Simulation summary

* Pt3TeSe3 (R3m): PBEsol smallest principal value of the phonon-limited resistivity tensor at 300 K with spin-orbit coupling (SOC) 17.34 micro-ohm cm, ρ_max/ρ_min over crystal directions (SOC included) 2.93, phonon contribution to the resistivity at 77 K (Ziman formula, spin-orbit effects included) 4.08 micro-ohm cm, phonon-limited temperature coefficient of resistivity α (300 K, SOC included) 0.353 % per K, τ_Drude (300 K, SOC) 13.8 fs, ħω_p (PBEsol+SOC) 4.00 eV